Calculations on ilmenite-type ZnTiO3 (R-3) with GW (G₀W₀@PBE) yield a calculated bandgap of 4.81 eV. In the lab, it shows a band gap of 3.06 eV.
Calculations on SrPbTi₂O₆ (No. 107) (uniaxially strained by -0.75% along [001]) with DFT (PBEsol) yield a calculated bandgap of 1.97 eV. As measured, Pb0.5Sr0.5TiO3 (alloy) has an optical gap of 3.55 eV (film).